Compound; System; Method; Remark; Result
the reaction Rh(EtCp)(cod)* + O* → Rh(cyclo[CH2CH2CHCHCH2CHCHCH])(EtCp)* + OH* on Rh(211) precovered with 7.9 O per nm²; 1.78 nm² cell, cod: 1,5-cyclooctadiene; harmonic transition-state theory on r2SCAN+rVV10//rev-vdW-DF2; "the same calculation in rev-vdW-DF2 missed its lab check on clean surfaces' barriers; the layer rearranges into a higher form than its reference, and a lower one may exist; the slab's lower magnetic state isn't used; may be too fast, as any rise to the separated fragments isn't counted"; "log10 of the site-normalized forward rate constant in s⁻¹ at unit coverages, 200 °C 2.1; log10 of the site-normalized forward rate constant in s⁻¹ at unit coverages, 300 °C 3.9; log10 of the site-normalized forward rate constant in s⁻¹ at unit coverages, 400 °C 5.1"
reaction Ru(Me-amd)2(CO)2* → Ru(Me-amd)(CO)2* + Me-amd* on Ru/Si-terminated CsCl-type RuSi(110); Me-amd: N,N'-dimethylacetamidinate; harmonic transition-state theory on RPBE//rev-vdW-DF2; "the path may rise further; only an estimate, as no saddle converged; the reactant is unbound in this method, so this means little"; "log10 k_fwd (s⁻¹) at 200 °C 4.7; log10 k_fwd (s⁻¹) at 300 °C 6.0; log10 k_fwd (s⁻¹) at 400 °C 6.9"
H loss from adsorbed CH3OH to give CH3O* and H* on Mo(321) after preadsorption of 2.4 C5H5 per nm²; 1.67 nm² surface supercell; harmonic transition-state theory on rev-vdW-DF2; "this method missed its lab check on clean surfaces' barriers; the layer has a lower arrangement that the search missed"; "log10 k_fwd (s⁻¹) at 200 °C 12.0; log10 k_fwd (s⁻¹) at 300 °C 12.2; log10 k_fwd (s⁻¹) at 400 °C 12.3; log10 of the reverse reaction rate per site in s⁻¹ at unit coverages and 300 °C -2.7"
reaction MoOCl4* → MoCl4* + O* on Si-terminated tetragonal MoSi2(112) precovered with 3.2 N(CH3)2 per nm²; 1.24 nm² surface supercell; harmonic transition-state theory on rev-vdW-DF2; "this method missed its lab check on clean surfaces' barriers; only an estimate, as no saddle converged; may be too fast, as any rise to the separated fragments isn't counted"; "log10 k_fwd (s⁻¹) at 200 °C 12.2; log10 k_fwd (s⁻¹) at 300 °C 12.2; log10 k_fwd (s⁻¹) at 400 °C 12.2; log10 of the unblocked reaction probability per gas-surface encounter at 300 °C (no blocking by the layer) 0.0"